DFT results

[AFQMC on cohesion (against r²SCAN)] AgIn3As2S2 [P-4m2]: AFQMC correction to the cohesive energy = 0.08 eV/atom